r2SCAN+rVV10 run on amorphous SiO2 with 1.4 free OH per nm², etch step (*O)3Si(OH) + HF(g) + HF(g) → (*O)3SiF + HF(g) + H2O(g) (HF replacing OH, with a second HF as the proton's relay), at the Si that starts bonded to O at 1.62, O at 1.64, O at 1.64 and O at 1.66 Å, whose 1.62 Å bond breaks, 1.45 nm² cell (remark: not checked against measurements; one patch of a glass that a learned potential made; one site of one small amorphous model; the surface is metastable, as it has a lower form) finished: total adsorption energy of the two co-adsorbed reactants (negative for exothermic adsorption) = -1.38 eV
HSE06-D3(BJ)//r2SCAN+rVV10 with a ωB97M-V cluster correction run on slab of Si(110) whose top-layer atoms are each capped with one H, etch step (*Si)(*SiH)2SiH + H2O(g) + NH3(g) → (*Si)(*SiH)2Si(OH) + H2(g) + NH3(g) (H2O replacing H, with NH3 as the proton's relay), 1.25 nm² surface cell (remark: not checked against measurements) finished: total adsorption energy of the two co-adsorbed reactants (negative for exothermic adsorption) = -0.56 eV, ΣE(isolated products) − ΣE(isolated reactants) = -0.55 eV, reaction energy ΔEr (free reactants to adsorbed products, desorption excluded) = -0.65 eV, E_des (both gaseous products together) = 0.09 eV
HSE06-D3(BJ)//r2SCAN+rVV10 run on β-Si3N4(0001) slab capped with 6.0 NH2/nm² and 6.0 NH/nm², etch step (*N)2SiF2 + HCl(g) + H2O(g) → (*N)SiClF2 + *NH + H2O(g) (HCl breaking the Si-N back bond, with H2O as the proton's relay; once the site has reacted with 1 HF; the site also has a dative bond to *NH2), 1.50 nm² surface cell (remark: not checked against measurements; a lower adsorbed state, with the proton already passed, may exist) finished: total adsorption energy of the two co-adsorbed reactants (negative for exothermic adsorption) = -1.02 eV
RPBE//r2SCAN+rVV10 run on slab of Ge(110) whose top-layer atoms are each capped with one H, etch step (*Ge)(*GeH)2Ge(OH) + H2O(g) + NH3(g) → (*Ge)(*GeH)Ge(OH)2 + *GeH2 + NH3(g) (H2O breaking the Ge-Ge chain bond, with NH3 as the proton's relay), 1.36 nm² surface cell (remark: not checked against measurements) finished: total adsorption energy of the two co-adsorbed reactants (negative for exothermic adsorption) = -0.33 eV, ΣE(isolated products) − ΣE(isolated reactants) = 1.57 eV, reaction energy ΔEr (free reactants to adsorbed products, desorption excluded) = 1.60 eV, E_des of the gaseous product = -0.03 eV